[SevenNet-0+D3(BJ) (machine-learned potential)] ZrS2, sheet, +1% biaxial strain in its plane: lowest zone-center optical phonon frequency (negative if imaginary) = 161.1 cm^-1
[MACE-MPA-0+D3(BJ) (machine-learned potential)] monoclinic Sc2SiGeO7 in Cm: lowest zone-center optical phonon frequency (negative if imaginary) = 92.01 cm^-1
[DFT-PBEsol] orthorhombic SiO2 in Ama2, biaxially strained by +1% in the (100) plane: lowest zone-center optical phonon frequency (negative if imaginary) = 40.26 cm^-1, average ε∞ = 2.184, n∞ (orientational average) = 1.478; vs measured: unstrained SiO2 (phase not stated): electronic permittivity 2.3 (square of refractive index); unstrained SiO2 (quartz, P3121): refractive index 1.553 (at 589.3 nm, 293 K)
[PET-OMAD-S+D3(BJ) (machine-learned potential)] rhombohedral MoSTe in R3m, biaxially strained by -1.5% in the (0001) plane: lowest zone-center optical phonon frequency (negative if imaginary) = 147.3 cm^-1
[DFT-PBEsol] tetragonal potassium platinum nickel hydride (K4PtNiH4) in P4/mmm: lowest zone-center optical phonon frequency (negative if imaginary) = 34.14 cm^-1
[DFT-PBEsol] KNi2Se2 in I4/mmm, -1% biaxial strain in the (001) plane: lowest zone-center optical phonon frequency (negative if imaginary) = 60.99 cm^-1
[PBE+D3(BJ)] monoclinic zirconium platinum selenide (ZrPtSe4) in P2/m, sheared by +3.38% between the [001] and [010] axes: lowest zone-center optical phonon frequency (negative if imaginary) = -113.7 cm^-1
[Stillinger-Weber (force field)] monoclinic cadmium mercury selenide (Cd7HgSe8) in Cm: lowest zone-center optical phonon frequency (negative if imaginary) = 64.86 cm^-1